compound  space group  case  method  remark  result
Mn2NiO8  -  sheet  PBEsol+U  -  ionization potential 7.96 eV
In₂B₂As₃Sb  Cm, monoclinic  (010) slab, slab thickness = 9.3 Å  r²SCAN  -  electron affinity χ 4.31 eV
TaTi2SiC4  P3m1  -  PBEsol  -  density of states within about 0.4 eV of the Fermi energy 0.248 states/eV per atom
gallium orthoniobate (GaNbO₄)  C2/m, monoclinic  S_O (site 1 of 4), site fraction 1/24  MACE-MPA-0 (machine-learned potential)  -  substitution energy E_sub 4.04 eV
lithium titanium pyrophosphate (LiTiP₂O₇)  P2₁, monoclinic  -  r²SCAN  -  highest spin magnetic moment among all atomic sites 0.767 μ_B
Pb₂HgS₂I₂  C2/m, monoclinic  neutral v_Pb, 35-atom supercell  r²SCAN  -  total spin magnetic moment of the cell 1.978 μ_B; highest spin magnetic moment among all atomic sites 0.314 μ_B
LiLaAg₂P₂  -  slab cut parallel to the (101̄0) plane, thickness: approx. 15 Å, indexing: ordered cell, substitution: Cu for outermost Ag  AM05  doubtful: the gap is so narrow that the bands may be crossed or inverted  computed band gap Eg 0.11 eV
MgCdZn₂Te₄  Cm, monoclinic  -  HSE06  -  average volume per atom 31.7 A^3/atom